formula	space group	method	result	lab value
LaOs4Sb12	Im-3	revPBE+D3	atomic volume 23.4 Å³ per atom	-
Ca2AlNbO6	P21/c, #14	HSE06	static k value 24.5	static permittivity = 27 (ceramic, at 7.02 GHz)